DFT results

When GdBi17Te17Se18S (Cm) is calculated with r²SCAN+rVV10, the volumetric mass density is 7.00 g/cm3, the decomposition energy ΔE_d (compound minus competing phases) is 70 meV per atom and the E_coh is 2.97 eV per atom.